PBE gives TaTe4 (P4/mcc) (remark: doubtful: the k-mesh, or the interpolation on it, may be too coarse) a highest zone-centre vibration of the computed cell of 171.6 cm⁻¹.
PBEsol gives SiGe3O8 (No. 5) a highest zone-centre vibration of the computed cell of 1045 cm⁻¹ and an energy of mixing from SiO2 and GeO2 in the P41212 structure of 7.208 meV/atom.
PET-OMat-S (machine-learned potential) predicts that cubic aluminum antimonide has a highest zone-centre vibration of the computed cell of 329.1 cm⁻¹.
PET-OMat-S (machine-learned potential) gives La2CeIr9 (No. 160) a highest zone-centre vibration of the computed cell of 214.6 cm⁻¹ and an energy of mixing from LaIr3 and CeIr3 in the R-3m structure of 4.045 meV/atom.
PBEsol gives Zn4Te3S (No. 215) a highest zone-centre vibration of the computed cell of 261.1 cm⁻¹.
PBEsol gives CsTlO (No. 2) a highest zone-centre vibration of the computed cell of 357.9 cm⁻¹.
PBEsol predicts that ZnCd2Hg3S3Te3 (Cm) has a highest zone-centre vibration of the computed cell of 287.6 cm⁻¹ and an energy of mixing from CdHgSTe and ZnHgSTe in the R3m structure of -0.205 meV/atom.
PBE gives B20 cobalt monogermanide a highest zone-centre vibration of the computed cell of 283.7 cm⁻¹.
r²SCAN+D3(BJ) predicts that SnSeS (P2/m) has a highest zone-centre vibration of the computed cell of 316.3 cm⁻¹ and an energy of mixing from SnS2 and SnSe2 in the P-3m1 structure of 6.859 meV/atom.
PET-MAD-S 1.6 (machine-learned potential) gives magnesium metaphosphate (No. 12) a highest zone-centre vibration of the computed cell of 1281 cm⁻¹.
PBEsol gives Mg3ZnSe3S (No. 38) a highest zone-centre vibration of the computed cell of 326.0 cm⁻¹.
MACE-MPA-0+D3(BJ) (machine-learned potential) predicts that Na3TaNb2O9 (No. 38) has a highest zone-centre vibration of the computed cell of 922.7 cm⁻¹.
vdW-DF2 gives Li3Sb (Immm) a highest zone-centre vibration of the computed cell of 384.4 cm⁻¹.
PBE predicts that MgCd2Zn3Se6 (No. 157) (remark: doubtful: the cell isn't fully relaxed) has a highest zone-centre vibration of the computed cell of 299.6 cm⁻¹.
rSCAN gives rock salt lead selenide a highest zone-centre vibration of the computed cell of 83.54 cm⁻¹.
PBE predicts that Si3Ge2C3 (No. 35) has a highest zone-centre vibration of the computed cell of 666.1 cm⁻¹ and an energy of mixing from Si5C3 and Ge5C3 in the P-43m structure of 24.44 meV/atom.
r2SCAN gives InWO3 (No. 221) a highest zone-centre vibration of the computed cell of 742.0 cm⁻¹.
PET-MAD-S 1.6 (machine-learned potential) predicts that HfZrGeSi3N8 (No. 6) has a highest zone-centre vibration of the computed cell of 1010 cm⁻¹.
MACE-MPA-0 (machine-learned potential) predicts that ZrTa3C4 (No. 221) has a highest zone-centre vibration of the computed cell of 643.1 cm⁻¹ and an energy of mixing from TaC and ZrC in the Fm-3m structure of -26.89 meV/atom.
MS2 gives zinc blende scandium nitride a highest zone-centre vibration of the computed cell of 609.0 cm⁻¹.
PBEsol predicts that Hg4SeS3 (No. 25) has a highest zone-centre vibration of the computed cell of 268.9 cm⁻¹.
PBE+D4 predicts that Mg4AgAu3 (Im-3m) (remark: doubtful) has a highest zone-centre vibration of the computed cell of 289.7 cm⁻¹.
MACE-MPA-0 (machine-learned potential) gives LaScNb2O8 (No. 82) a highest zone-centre vibration of the computed cell of 765.2 cm⁻¹ and an energy of mixing from LaNbO4 and ScNbO4 in the I41/a structure of 51.14 meV/atom.
PET-MAD-S 1.6 (machine-learned potential) predicts that Si4Ge3C (No. 215) has a highest zone-centre vibration of the computed cell of 585.0 cm⁻¹ and an energy of mixing from SiGe and SiC in the F-43m structure of 264.3 meV/atom.